Relaxed structures from a DFT study of CoCp(CO)2 adsorbed on Si-terminated CoSi2(111) precovered with 2.7 N(CH3)2 per nm²

They can include metastable forms and reference structures, such as a clean host or a free molecule. Learned potentials proposed many of the starting structures, and made any amorphous part.

A slab (C15Co49H29N4O2Si96), relaxed in rev-vdW-DF2 with the first 72 atoms held:
195
Lattice="13.1029 0 0 -6.5515 11.3475 0 0 0 30" pbc="T T F"
Si 4.368 0 6
Si 10.919 0 6
Si 1.092 1.891 6
Si 7.643 1.891 6
Si -2.184 3.783 6
Si 4.368 3.783 6
Si 1.092 5.674 6
Si 7.643 5.674 6
Si -2.184 7.565 6
Si 4.368 7.565 6
Si -5.46 9.456 6
Si 1.092 9.456 6
Co 2.184 0 6.772
Co 8.735 0 6.772
Co -1.092 1.891 6.772
Co 5.46 1.891 6.772
Co 2.184 3.783 6.772
Co 8.735 3.783 6.772
Co -1.092 5.674 6.772
Co 5.459 5.674 6.772
Co -4.368 7.565 6.772
Co 2.184 7.565 6.772
Co -1.092 9.456 6.772
Co 5.459 9.456 6.772
Si 0 0 7.544
Si 6.551 0 7.544
Si 3.276 1.891 7.544
Si 9.827 1.891 7.544
Si 0 3.783 7.544
Si 6.551 3.783 7.544
Si -3.276 5.674 7.544
Si 3.276 5.674 7.544
Si 0 7.565 7.544
Si 6.551 7.565 7.544
Si -3.276 9.456 7.544
Si 3.276 9.456 7.544
Si 2.184 0 9.088
Si 8.735 0 9.088
Si -1.092 1.891 9.088
Si 5.46 1.891 9.088
Si 2.184 3.783 9.088
Si 8.735 3.783 9.088
Si -1.092 5.674 9.088
Si 5.459 5.674 9.088
Si -4.368 7.565 9.088
Si 2.184 7.565 9.088
Si -1.092 9.456 9.088
Si 5.459 9.456 9.088
Co 0 0 9.861
Co 6.551 0 9.861
Co 3.276 1.891 9.861
Co 9.827 1.891 9.861
Co 0 3.783 9.861
Co 6.551 3.783 9.861
Co -3.276 5.674 9.861
Co 3.276 5.674 9.861
Co 0 7.565 9.861
Co 6.551 7.565 9.861
Co -3.276 9.456 9.861
Co 3.276 9.456 9.861
Si 4.368 0 10.633
Si 10.919 0 10.633
Si 1.092 1.891 10.633
Si 7.643 1.891 10.633
Si -2.184 3.783 10.633
Si 4.368 3.783 10.633
Si 1.092 5.674 10.633
Si 7.643 5.674 10.633
Si -2.184 7.565 10.633
Si 4.368 7.565 10.633
Si -5.46 9.456 10.633
Si 1.092 9.456 10.633
Si 3.263 1.919 12.188
Si 9.802 1.885 12.16
Si 0.007 3.801 12.159
Si 6.557 3.801 12.18
Si 3.296 5.667 12.178
Si 9.819 5.651 12.182
Si -0.019 7.573 12.171
Si 6.538 7.567 12.184
Si -3.266 9.485 12.176
Si 3.296 9.464 12.188
Si -6.537 11.337 12.162
Si 0.008 11.335 12.173
Co 4.383 0.038 12.935
Co 7.614 1.889 12.936
Co 1.107 5.7 12.92
Co -2.219 7.569 12.928
Co -5.442 9.444 12.945
Co 1.106 9.436 12.943
Co 10.938 0.03 12.965
Co 1.06 1.903 12.969
Co 10.931 3.744 12.959
Co 4.397 3.792 12.983
Co 7.633 5.698 12.973
Co 4.361 7.55 12.978
Si -1.1 5.682 13.638
Si 2.192 0.018 13.668
Si -1.088 1.884 13.695
Si 2.186 3.798 13.666
Si 8.727 3.779 13.664
Si -1.099 9.462 13.661
Si 5.462 9.462 13.67
Si 2.185 11.345 13.67
Si 5.454 1.899 13.776
Si 5.47 5.682 13.789
Si 2.195 7.562 13.762
Si 8.73 7.563 13.774
Si 4.372 0.022 15.234
Si 7.598 1.86 15.218
Si 1.062 5.727 15.19
Si -2.245 7.548 15.223
Si -5.415 9.429 15.239
Si 1.082 9.387 15.23
Si 10.975 0.076 15.291
Si 0.986 1.892 15.294
Si -2.135 3.696 15.254
Si 4.388 3.781 15.278
Si 7.669 5.692 15.273
Si 4.338 7.538 15.287
Co 2.171 3.807 15.942
Co 8.759 3.764 15.941
Co -1.108 5.671 15.906
Co -1.117 9.451 15.941
Co 5.478 9.484 15.947
Co 2.152 0.016 15.95
Co 2.161 11.331 15.955
Co 5.447 1.899 16.235
Co 5.496 5.683 16.202
Co -4.351 7.547 16.232
Co 2.182 7.538 16.19
Si 3.311 9.504 16.521
Si 3.189 1.907 16.556
Si 9.71 1.871 16.623
Co 11.972 1.947 16.591
Si 6.645 3.784 16.58
Si 0.046 3.9 16.607
Si -0.109 7.567 16.648
Si 6.549 7.666 16.602
Si -3.278 9.532 16.616
Si -3.187 5.538 16.718
Si 3.238 5.62 16.692
Si 0.026 11.242 16.676
Si -6.498 11.295 16.816
N 6.012 0.895 18.092
N 4.38 5.628 18.106
N -3.777 6.564 18.094
N 1.015 7.538 18.081
C -1.405 2.584 18.272
H 1.111 9.647 18.333
H 7.849 1.931 18.389
H 4.392 3.522 18.372
H 0.996 5.426 18.372
H 7.488 5.538 18.365
H -1.965 7.641 18.355
H 4.284 7.73 18.369
H -2.397 11.234 18.352
H 3.631 10.719 18.733
C 4.924 0.393 18.945
C 4.51 6.824 18.946
C 1.113 8.73 18.936
Co -0.5 0.883 18.956
C 7.012 1.523 18.967
O -1.826 3.425 19.013
C 4.49 4.441 18.963
C 8.259 6.043 18.959
C 1 6.354 18.956
C -2.792 7.236 18.951
H 5.962 9.371 19.062
C 0.991 1.722 19.17
H 5.535 6.893 19.347
C 4.421 10.963 19.442
H 4.457 1.233 19.485
O 1.96 2.245 19.537
H 6.544 2.342 19.539
H 5.472 4.439 19.469
H 7.798 6.881 19.512
H -3.277 8.077 19.48
H 2.052 8.698 19.516
H 0.099 6.359 19.596
H 1.885 6.361 19.611
H 0.264 8.766 19.644
C 5.654 10.254 19.615
H 7.407 0.778 19.685
H 3.697 4.45 19.732
H 8.678 5.323 19.687
H -2.39 6.523 19.694
H -1.227 11.023 19.687
H 3.819 6.768 19.806
C 10.957 0.72 20.343
H 10.174 1.47 20.415
C 6.414 10.956 20.585
H -5.686 10.7 20.92
C 12.188 0.74 21.036
H -0.594 1.487 21.758

A slab (C15Co49H29N4O2Si96), relaxed in rev-vdW-DF2 with the first 72 atoms held:
195
Lattice="13.1029 0 0 -6.5515 11.3475 0 0 0 30" pbc="T T F"
Si 4.368 0 6
Si 10.919 0 6
Si 1.092 1.891 6
Si 7.643 1.891 6
Si -2.184 3.783 6
Si 4.368 3.783 6
Si 1.092 5.674 6
Si 7.643 5.674 6
Si -2.184 7.565 6
Si 4.368 7.565 6
Si -5.46 9.456 6
Si 1.092 9.456 6
Co 2.184 0 6.772
Co 8.735 0 6.772
Co -1.092 1.891 6.772
Co 5.46 1.891 6.772
Co 2.184 3.783 6.772
Co 8.735 3.783 6.772
Co -1.092 5.674 6.772
Co 5.459 5.674 6.772
Co -4.368 7.565 6.772
Co 2.184 7.565 6.772
Co -1.092 9.456 6.772
Co 5.459 9.456 6.772
Si 0 0 7.544
Si 6.551 0 7.544
Si 3.276 1.891 7.544
Si 9.827 1.891 7.544
Si 0 3.783 7.544
Si 6.551 3.783 7.544
Si -3.276 5.674 7.544
Si 3.276 5.674 7.544
Si 0 7.565 7.544
Si 6.551 7.565 7.544
Si -3.276 9.456 7.544
Si 3.276 9.456 7.544
Si 2.184 0 9.088
Si 8.735 0 9.088
Si -1.092 1.891 9.088
Si 5.46 1.891 9.088
Si 2.184 3.783 9.088
Si 8.735 3.783 9.088
Si -1.092 5.674 9.088
Si 5.459 5.674 9.088
Si -4.368 7.565 9.088
Si 2.184 7.565 9.088
Si -1.092 9.456 9.088
Si 5.459 9.456 9.088
Co 0 0 9.861
Co 6.551 0 9.861
Co 3.276 1.891 9.861
Co 9.827 1.891 9.861
Co 0 3.783 9.861
Co 6.551 3.783 9.861
Co -3.276 5.674 9.861
Co 3.276 5.674 9.861
Co 0 7.565 9.861
Co 6.551 7.565 9.861
Co -3.276 9.456 9.861
Co 3.276 9.456 9.861
Si 4.368 0 10.633
Si 10.919 0 10.633
Si 1.092 1.891 10.633
Si 7.643 1.891 10.633
Si -2.184 3.783 10.633
Si 4.368 3.783 10.633
Si 1.092 5.674 10.633
Si 7.643 5.674 10.633
Si -2.184 7.565 10.633
Si 4.368 7.565 10.633
Si -5.46 9.456 10.633
Si 1.092 9.456 10.633
Si 6.537 0.008 12.173
Si 3.294 1.914 12.178
Si 9.836 1.901 12.177
Si 0.014 3.763 12.174
Si 6.569 3.809 12.184
Si 3.259 5.674 12.174
Si 9.816 5.686 12.182
Si -0.016 7.568 12.184
Si 6.567 7.582 12.183
Si -3.263 9.443 12.184
Si 3.28 9.437 12.172
Si 6.558 11.329 12.18
Co 4.346 0.008 12.948
Co 1.114 1.861 12.941
Co 7.647 1.897 12.924
Co -2.165 3.806 12.931
Co 4.39 3.816 12.943
Co 1.063 5.668 12.944
Co 4.381 7.539 12.942
Co 1.092 9.466 12.927
Co 4.359 11.337 12.921
Co 7.639 5.707 12.989
Co -2.191 7.55 12.991
Co -5.426 9.459 12.978
Si 8.726 0.005 13.697
Si -1.083 1.883 13.658
Si 5.467 1.903 13.676
Si 2.19 3.778 13.668
Si 8.747 3.788 13.667
Si 2.179 7.564 13.653
Si -1.087 9.465 13.682
Si 5.459 9.451 13.667
Si -1.101 5.674 13.778
Si 5.469 5.678 13.783
Si -4.362 7.577 13.799
Si -4.359 11.341 13.785
Si 4.344 0.028 15.247
Si 1.107 1.826 15.237
Si 7.661 1.862 15.23
Si -2.128 3.76 15.215
Si 4.379 3.811 15.239
Si 1.034 5.634 15.236
Si 4.364 7.518 15.236
Si 1.11 9.485 15.226
Si 4.297 11.338 15.212
Si 7.636 5.692 15.287
Si -2.18 7.517 15.301
Si -5.453 9.485 15.278
Co 12.02 1.858 15.942
Co 2.185 3.761 15.948
Co 8.768 3.789 15.948
Co 2.186 7.529 15.926
Co 5.476 1.895 15.968
Co -1.075 9.478 15.968
Co 5.436 9.467 15.951
Co 8.702 0 16.119
Co 2.173 0.005 16.24
Co -1.11 5.656 16.209
Co 5.477 5.672 16.23
Co -4.374 7.601 16.207
Si 3.332 1.935 16.613
Si 9.864 1.913 16.585
Si 6.618 3.725 16.58
Si 0.048 7.626 16.564
Si 6.511 7.652 16.587
Si 3.294 9.394 16.644
Si -3.188 9.498 16.598
Si 0.056 3.686 16.661
Si 3.175 5.649 16.676
Si 9.803 5.617 16.708
Si 6.402 11.343 16.741
Si 6.472 0.03 16.847
C 2.03 10.883 17.936
N 1.055 0.004 18.107
N -0.535 4.641 18.094
N 4.324 5.669 18.091
N 9.24 6.618 18.118
O 2.796 9.881 18.325
H 1.073 2.112 18.369
H 4.372 3.561 18.374
H 10.747 3.563 18.356
H 7.41 5.575 18.387
H 1.245 5.77 18.366
H -2.006 7.607 18.376
H 4.318 7.782 18.352
H 7.645 9.247 18.379
C 4.348 6.864 18.948
C 1.158 1.193 18.962
C -1.565 4.035 18.953
C 4.442 4.487 18.957
C 0.445 5.31 18.96
C 8.15 6.133 18.975
C -2.892 7.327 18.958
C -5.406 10.167 18.973
H -1.974 10.34 19.049
Co 7.21 0.067 19.124
H 0.157 8.668 19.109
C 7.668 1.735 19.218
H -3.35 8.236 19.38
H 2.139 1.201 19.469
O 7.949 2.821 19.517
H 5.415 4.503 19.479
H -0.052 6.103 19.545
H 5.273 6.871 19.549
H 7.65 6.99 19.46
H -4.452 10.19 19.526
H -1.117 3.26 19.602
H -2.015 4.802 19.601
H 3.482 6.861 19.636
H 0.36 1.182 19.728
H 3.636 4.489 19.715
H 0.894 4.584 19.665
C 0.018 9.546 19.737
H 6.866 10.164 19.705
C -1.113 10.431 19.708
H 8.55 5.467 19.76
H -2.577 6.691 19.805
C 5.681 0.125 20.638
C 0.944 10.037 20.71
H 5.039 0.984 20.817
H 1.916 9.606 20.934
C 0.405 11.228 21.256
H 7.44 0.525 21.986

A slab (C15Co49H29N4O2Si96), relaxed in rev-vdW-DF2 with the first 72 atoms held:
195
Lattice="13.1029 0 0 -6.5515 11.3475 0 0 0 30" pbc="T T F"
Si 4.368 0 6
Si 10.919 0 6
Si 1.092 1.891 6
Si 7.643 1.891 6
Si -2.184 3.783 6
Si 4.368 3.783 6
Si 1.092 5.674 6
Si 7.643 5.674 6
Si -2.184 7.565 6
Si 4.368 7.565 6
Si -5.46 9.456 6
Si 1.092 9.456 6
Co 2.184 0 6.772
Co 8.735 0 6.772
Co -1.092 1.891 6.772
Co 5.46 1.891 6.772
Co 2.184 3.783 6.772
Co 8.735 3.783 6.772
Co -1.092 5.674 6.772
Co 5.459 5.674 6.772
Co -4.368 7.565 6.772
Co 2.184 7.565 6.772
Co -1.092 9.456 6.772
Co 5.459 9.456 6.772
Si 0 0 7.544
Si 6.551 0 7.544
Si 3.276 1.891 7.544
Si 9.827 1.891 7.544
Si 0 3.783 7.544
Si 6.551 3.783 7.544
Si -3.276 5.674 7.544
Si 3.276 5.674 7.544
Si 0 7.565 7.544
Si 6.551 7.565 7.544
Si -3.276 9.456 7.544
Si 3.276 9.456 7.544
Si 2.184 0 9.088
Si 8.735 0 9.088
Si -1.092 1.891 9.088
Si 5.46 1.891 9.088
Si 2.184 3.783 9.088
Si 8.735 3.783 9.088
Si -1.092 5.674 9.088
Si 5.459 5.674 9.088
Si -4.368 7.565 9.088
Si 2.184 7.565 9.088
Si -1.092 9.456 9.088
Si 5.459 9.456 9.088
Co 0 0 9.861
Co 6.551 0 9.861
Co 3.276 1.891 9.861
Co 9.827 1.891 9.861
Co 0 3.783 9.861
Co 6.551 3.783 9.861
Co -3.276 5.674 9.861
Co 3.276 5.674 9.861
Co 0 7.565 9.861
Co 6.551 7.565 9.861
Co -3.276 9.456 9.861
Co 3.276 9.456 9.861
Si 4.368 0 10.633
Si 10.919 0 10.633
Si 1.092 1.891 10.633
Si 7.643 1.891 10.633
Si -2.184 3.783 10.633
Si 4.368 3.783 10.633
Si 1.092 5.674 10.633
Si 7.643 5.674 10.633
Si -2.184 7.565 10.633
Si 4.368 7.565 10.633
Si -5.46 9.456 10.633
Si 1.092 9.456 10.633
Si 3.259 1.91 12.188
Si 9.811 1.887 12.159
Si 0.009 3.798 12.161
Si 6.556 3.801 12.177
Si 9.813 5.649 12.185
Si 3.297 5.666 12.181
Si -0.025 7.566 12.172
Si 6.542 7.569 12.185
Si -3.277 9.48 12.173
Si 3.308 9.464 12.184
Si -6.537 11.336 12.161
Si 0.007 11.337 12.172
Co 4.377 0.03 12.939
Co 7.621 1.893 12.932
Co 1.105 5.697 12.927
Co -2.228 7.566 12.925
Co 1.11 9.435 12.913
Co 10.944 0.028 12.968
Co 1.059 1.897 12.972
Co 10.934 3.749 12.959
Co 4.395 3.783 12.982
Co 7.627 5.695 12.979
Co 4.366 7.551 12.979
Co -5.447 9.444 12.959
Si -1.101 5.682 13.645
Si -1.096 9.456 13.641
Si 2.188 0.01 13.684
Si -1.089 1.891 13.696
Si 2.188 3.79 13.669
Si 8.728 3.782 13.669
Si 2.195 7.569 13.747
Si 5.467 9.46 13.689
Si 2.191 11.341 13.655
Si 5.463 1.897 13.768
Si 5.457 5.676 13.791
Si 8.727 7.559 13.787
Si 4.397 0.041 15.229
Si 7.605 1.838 15.207
Si 1.113 5.722 15.198
Si -2.228 7.574 15.218
Si 1.11 9.412 15.191
Si 10.979 0.086 15.291
Si 1.011 1.873 15.292
Si 4.429 3.735 15.286
Si 10.935 3.725 15.258
Si 7.641 5.684 15.284
Si 4.347 7.534 15.283
Si -5.42 9.44 15.256
Co 2.184 3.793 15.948
Co 8.719 3.755 15.945
Co -1.093 5.675 15.916
Co -1.101 9.466 15.918
Co 2.181 11.338 15.938
Co 5.476 9.49 15.972
Co -4.379 11.335 15.974
Co 5.479 1.873 16.206
Co 5.433 5.68 16.198
Co 8.735 7.531 16.244
Co 2.162 7.582 16.178
Si 3.291 9.525 16.537
Si 3.201 1.894 16.564
Si 9.704 1.886 16.622
Co -1.133 1.972 16.589
Si 0.062 3.895 16.578
Si 9.866 5.568 16.6
Si -0.079 7.598 16.551
Si 6.503 7.633 16.597
Si 6.616 3.76 16.692
Si 3.234 5.62 16.698
Si -3.211 9.528 16.669
Si 0.054 11.219 16.688
Si -6.517 11.326 16.817
N 6.046 0.882 18.096
N 6.017 4.711 18.117
N 2.617 6.646 18.08
N -3.736 8.488 18.076
C -1.325 2.675 18.257
H -1.925 7.393 18.314
H -2.383 11.262 18.347
H 7.885 1.921 18.395
H 4.232 3.578 18.353
H 0.789 5.585 18.357
H 7.821 5.793 18.396
H 4.446 7.673 18.365
H -5.506 9.602 18.383
H 3.366 11.024 18.73
C 4.923 4.19 18.947
C 1.525 6.157 18.934
C 3.533 7.424 18.92
C -2.745 7.8 18.915
C 4.97 0.359 18.952
Co 12.511 0.909 18.97
C 7.091 1.433 18.975
O -1.676 3.551 18.99
C 6.982 5.399 18.984
C -4.764 9.041 18.96
H 5.508 9.433 19.13
C 0.966 1.607 19.198
H 3.04 8.356 19.245
H 4.368 5.019 19.409
H 1.013 7.015 19.404
C 4.166 11.198 19.449
H 4.534 1.177 19.547
H 6.485 6.235 19.506
H -3.229 6.966 19.453
H 7.835 8.229 19.513
H 7.546 0.625 19.58
O 1.976 2.055 19.553
H -1.183 10.936 19.64
H 6.653 2.168 19.668
H 7.381 4.699 19.743
H 1.929 5.504 19.73
H -2.324 8.502 19.659
H -4.3 9.732 19.691
C 5.303 10.358 19.66
H 5.323 3.569 19.768
H 3.809 6.857 19.829
C 10.815 0.969 20.327
H 10.127 1.809 20.368
C 6.122 10.985 20.635
C 12.026 0.861 21.045
H -6.029 10.619 21.011
H -0.686 1.582 21.759

A slab (C15Co49H29N4O2Si96), relaxed in rev-vdW-DF2 with the first 72 atoms held:
195
Lattice="13.1029 0 0 -6.5515 11.3475 0 0 0 30" pbc="T T F"
Si 4.368 0 6
Si 10.919 0 6
Si 1.092 1.891 6
Si 7.643 1.891 6
Si -2.184 3.783 6
Si 4.368 3.783 6
Si 1.092 5.674 6
Si 7.643 5.674 6
Si -2.184 7.565 6
Si 4.368 7.565 6
Si -5.46 9.456 6
Si 1.092 9.456 6
Co 2.184 0 6.772
Co 8.735 0 6.772
Co -1.092 1.891 6.772
Co 5.46 1.891 6.772
Co 2.184 3.783 6.772
Co 8.735 3.783 6.772
Co -1.092 5.674 6.772
Co 5.459 5.674 6.772
Co -4.368 7.565 6.772
Co 2.184 7.565 6.772
Co -1.092 9.456 6.772
Co 5.459 9.456 6.772
Si 0 0 7.544
Si 6.551 0 7.544
Si 3.276 1.891 7.544
Si 9.827 1.891 7.544
Si 0 3.783 7.544
Si 6.551 3.783 7.544
Si -3.276 5.674 7.544
Si 3.276 5.674 7.544
Si 0 7.565 7.544
Si 6.551 7.565 7.544
Si -3.276 9.456 7.544
Si 3.276 9.456 7.544
Si 2.184 0 9.088
Si 8.735 0 9.088
Si -1.092 1.891 9.088
Si 5.46 1.891 9.088
Si 2.184 3.783 9.088
Si 8.735 3.783 9.088
Si -1.092 5.674 9.088
Si 5.459 5.674 9.088
Si -4.368 7.565 9.088
Si 2.184 7.565 9.088
Si -1.092 9.456 9.088
Si 5.459 9.456 9.088
Co 0 0 9.861
Co 6.551 0 9.861
Co 3.276 1.891 9.861
Co 9.827 1.891 9.861
Co 0 3.783 9.861
Co 6.551 3.783 9.861
Co -3.276 5.674 9.861
Co 3.276 5.674 9.861
Co 0 7.565 9.861
Co 6.551 7.565 9.861
Co -3.276 9.456 9.861
Co 3.276 9.456 9.861
Si 4.368 0 10.633
Si 10.919 0 10.633
Si 1.092 1.891 10.633
Si 7.643 1.891 10.633
Si -2.184 3.783 10.633
Si 4.368 3.783 10.633
Si 1.092 5.674 10.633
Si 7.643 5.674 10.633
Si -2.184 7.565 10.633
Si 4.368 7.565 10.633
Si -5.46 9.456 10.633
Si 1.092 9.456 10.633
Si 0.004 0.006 12.194
Si 3.257 1.889 12.175
Si 9.832 1.888 12.177
Si 0.022 3.79 12.183
Si 6.546 3.797 12.184
Si -3.269 5.663 12.179
Si 3.274 5.676 12.171
Si 0.01 7.565 12.193
Si 6.537 7.569 12.174
Si -3.286 9.446 12.172
Si 3.286 9.484 12.181
Si 0.016 11.337 12.171
Co 7.645 1.894 12.922
Co -2.161 3.762 12.937
Co 4.341 3.78 12.935
Co 7.653 5.698 12.947
Co -2.201 7.564 12.942
Co 4.342 7.574 12.933
Co 7.645 9.437 12.947
Co -2.184 11.337 12.898
Co 10.926 0.026 12.981
Co 1.085 1.908 12.987
Co 1.122 5.673 12.975
Co 1.118 9.457 12.968
Si 5.453 1.881 13.646
Si 8.736 0.02 13.736
Si 8.739 3.785 13.665
Si -1.083 5.675 13.659
Si 5.451 5.677 13.656
Si -1.08 9.454 13.672
Si 5.455 9.461 13.69
Si -4.367 11.337 13.677
Si -1.077 1.894 13.793
Si 2.189 3.781 13.787
Si 2.177 7.578 13.766
Si 8.733 7.566 13.771
Si 7.6 1.887 15.224
Si 4.362 3.741 15.226
Si 10.927 3.763 15.224
Si 7.639 5.708 15.249
Si -2.233 7.585 15.238
Si 4.328 7.552 15.211
Si 7.639 9.403 15.248
Si -2.159 11.315 15.169
Si 10.886 0.053 15.296
Si 1.116 1.884 15.289
Si 1.176 5.667 15.279
Si 1.131 9.489 15.274
Co 5.439 1.869 15.931
Co -1.07 5.683 15.933
Co 5.446 5.676 15.936
Co 8.746 3.797 15.951
Co -1.062 9.468 15.965
Co 5.426 9.454 15.979
Co -4.354 11.311 15.968
Co 8.706 0.083 16.143
Co 2.19 7.583 16.144
Co -1.06 1.913 16.219
Co 2.225 3.765 16.217
Co 8.733 7.566 16.243
Si 6.55 3.78 16.53
Si 0.005 3.865 16.571
Si -3.209 5.644 16.594
Si -0.061 7.583 16.553
Si -6.511 11.289 16.562
Si 3.339 1.749 16.697
Si 9.761 1.964 16.734
Si 3.34 5.669 16.706
Si 6.432 7.563 16.694
Si -3.192 9.506 16.651
Si 3.285 9.486 16.673
Si 6.448 0.023 16.84
C 1.863 10.938 17.941
N 10.955 1.96 18.111
N 2.801 2.772 18.096
N 2.784 6.666 18.121
N 7.6 7.544 18.089
H 4.66 3.783 18.336
H 7.596 5.428 18.328
O 2.57 9.88 18.308
H 0.947 1.779 18.367
H -2.238 4.071 18.377
H 0.933 5.655 18.383
H 4.605 7.734 18.402
H -5.504 9.649 18.388
H 4.584 11.204 18.407
C 3.843 3.373 18.943
C 7.707 6.339 18.925
C 11.13 0.787 18.982
C 1.724 2.275 18.962
C 11.033 3.159 18.961
C 1.656 6.245 18.959
C 3.803 7.271 18.993
C 7.699 8.721 18.962
H -0.397 8.8 19.019
Co 7.044 0.11 19.153
C 7.419 1.796 19.207
H -2.273 10.711 19.247
H -1.074 3.216 19.431
H 8.693 6.32 19.42
H 1.147 7.131 19.371
H 12.096 0.871 19.51
O 7.62 2.912 19.464
H 1.273 3.118 19.515
H -4.424 8.72 19.472
H 4.268 2.609 19.619
H 3.41 4.176 19.559
H 3.344 8.054 19.615
H 10.32 0.74 19.734
H 2.126 1.549 19.696
H 6.92 6.346 19.704
H 4.248 6.501 19.652
H 6.902 8.691 19.729
C -0.348 9.641 19.707
H 10.267 3.108 19.755
H 2.012 5.636 19.812
C -1.352 10.656 19.826
C 0.708 9.943 20.625
H 1.628 9.379 20.744
C 5.654 0.244 20.788
H 5.147 1.159 21.085
C 0.379 11.149 21.285
H 7.544 0.326 22.013

A slab (C15Co49H29N4O2Si96), relaxed in rev-vdW-DF2 with the first 72 atoms held:
195
Lattice="13.1029 0 0 -6.5515 11.3475 0 0 0 30" pbc="T T F"
Si 4.368 0 6
Si 10.919 0 6
Si 1.092 1.891 6
Si 7.643 1.891 6
Si -2.184 3.783 6
Si 4.368 3.783 6
Si 1.092 5.674 6
Si 7.643 5.674 6
Si -2.184 7.565 6
Si 4.368 7.565 6
Si -5.46 9.456 6
Si 1.092 9.456 6
Co 2.184 0 6.772
Co 8.735 0 6.772
Co -1.092 1.891 6.772
Co 5.46 1.891 6.772
Co 2.184 3.783 6.772
Co 8.735 3.783 6.772
Co -1.092 5.674 6.772
Co 5.459 5.674 6.772
Co -4.368 7.565 6.772
Co 2.184 7.565 6.772
Co -1.092 9.456 6.772
Co 5.459 9.456 6.772
Si 0 0 7.544
Si 6.551 0 7.544
Si 3.276 1.891 7.544
Si 9.827 1.891 7.544
Si 0 3.783 7.544
Si 6.551 3.783 7.544
Si -3.276 5.674 7.544
Si 3.276 5.674 7.544
Si 0 7.565 7.544
Si 6.551 7.565 7.544
Si -3.276 9.456 7.544
Si 3.276 9.456 7.544
Si 2.184 0 9.088
Si 8.735 0 9.088
Si -1.092 1.891 9.088
Si 5.46 1.891 9.088
Si 2.184 3.783 9.088
Si 8.735 3.783 9.088
Si -1.092 5.674 9.088
Si 5.459 5.674 9.088
Si -4.368 7.565 9.088
Si 2.184 7.565 9.088
Si -1.092 9.456 9.088
Si 5.459 9.456 9.088
Co 0 0 9.861
Co 6.551 0 9.861
Co 3.276 1.891 9.861
Co 9.827 1.891 9.861
Co 0 3.783 9.861
Co 6.551 3.783 9.861
Co -3.276 5.674 9.861
Co 3.276 5.674 9.861
Co 0 7.565 9.861
Co 6.551 7.565 9.861
Co -3.276 9.456 9.861
Co 3.276 9.456 9.861
Si 4.368 0 10.633
Si 10.919 0 10.633
Si 1.092 1.891 10.633
Si 7.643 1.891 10.633
Si -2.184 3.783 10.633
Si 4.368 3.783 10.633
Si 1.092 5.674 10.633
Si 7.643 5.674 10.633
Si -2.184 7.565 10.633
Si 4.368 7.565 10.633
Si -5.46 9.456 10.633
Si 1.092 9.456 10.633
Si 0.022 0.011 12.187
Si 6.542 0.023 12.182
Si 3.274 1.893 12.173
Si 9.83 1.874 12.181
Si 0.001 3.766 12.19
Si 6.532 3.783 12.177
Si 3.292 5.702 12.18
Si 9.822 5.662 12.173
Si 0.018 7.553 12.177
Si 6.574 7.573 12.187
Si -3.297 9.458 12.179
Si 3.283 9.462 12.172
Co 4.339 -0.001 12.939
Co 4.335 3.793 12.948
Co 10.896 3.772 12.945
Co 1.114 5.655 12.941
Co 7.653 5.65 12.946
Co -2.183 7.56 12.897
Co 4.394 7.601 12.949
Co 1.095 9.468 12.904
Co 4.388 11.325 12.949
Co 1.124 1.892 12.993
Co 7.651 1.915 12.953
Co -5.467 9.477 12.997
Si 8.736 0.004 13.686
Si -1.088 1.884 13.672
Si 5.449 1.895 13.676
Si -1.085 5.663 13.665
Si 5.465 5.683 13.679
Si -4.363 7.556 13.682
Si 2.193 7.577 13.68
Si -1.099 9.455 13.658
Si 2.19 0.001 13.806
Si 2.174 3.791 13.792
Si 8.732 3.776 13.785
Si 5.476 9.463 13.802
Si 4.308 3.777 15.237
Si 10.869 3.795 15.247
Si 7.657 5.622 15.249
Si 1.114 5.671 15.246
Si -2.156 7.53 15.171
Si 4.365 7.614 15.249
Si 1.05 9.465 15.185
Si -2.181 11.305 15.237
Si 4.365 11.313 15.247
Si 1.178 1.896 15.306
Si 7.633 1.911 15.262
Si -5.44 9.451 15.304
Co -1.064 1.899 15.945
Co 8.741 0.001 15.985
Co 5.441 1.891 15.956
Co -1.072 5.671 15.957
Co 5.449 5.657 15.96
Co -4.35 7.535 15.97
Co 2.178 7.606 15.979
Co -1.113 9.431 15.953
Co 2.175 3.82 16.246
Co -4.326 11.339 16.235
Co 8.739 3.78 16.253
Co 5.471 9.461 16.251
Si -0.005 0.069 16.581
Si 9.896 1.855 16.61
Si -0.08 3.813 16.621
Si 3.291 5.772 16.607
Si 6.592 7.498 16.575
Si -0.011 7.577 16.635
Si -0.001 11.324 16.591
Si 3.353 1.885 16.747
Si 6.441 3.77 16.697
Si -3.189 5.728 16.671
Si -3.211 9.309 16.729
Si 3.14 9.468 16.763
N 2.745 2.918 18.128
N 7.601 3.777 18.095
N 4.368 9.459 18.113
N -3.768 10.34 18.113
H 10.898 0.224 18.393
H 7.6 1.665 18.359
H 0.93 1.843 18.407
H 4.575 3.967 18.397
H 7.603 5.887 18.382
H 4.372 7.349 18.389
H 7.47 9.356 18.362
H -1.901 11.325 18.391
C 7.712 2.582 18.947
C 1.625 2.478 18.972
C 3.724 3.601 18.985
C 7.697 4.962 18.962
H 1.405 6.162 19.035
C 4.477 8.27 18.974
C -4.869 9.862 18.965
C 4.445 10.649 18.977
C -2.734 10.925 18.982
H 1.071 3.356 19.346
H 8.698 2.574 19.442
H 0.321 8.585 19.43
H 3.253 4.467 19.48
H 8.67 4.963 19.477
H 5.462 8.262 19.473
H -5.333 10.72 19.482
H 5.412 10.663 19.505
H 3.383 0.387 19.59
H 6.924 2.601 19.724
H 6.894 4.939 19.723
H 3.687 8.288 19.748
H -4.488 9.155 19.722
H -2.336 10.153 19.668
H 3.634 10.623 19.729
H 1.999 1.909 19.844
H 4.098 2.908 19.763
O -1.8 3.745 19.967
C 1.086 6.566 19.994
C 0.516 7.839 20.198
C -1.405 4.788 20.285
Co -0.842 6.334 20.808
C -2.448 6.925 20.977
O -3.537 7.307 21.11
C 1.13 5.888 21.274
H 1.505 4.88 21.44
C 0.181 7.942 21.598
H -0.3 8.797 22.068
C 0.61 6.754 22.271
H 0.515 6.542 23.331
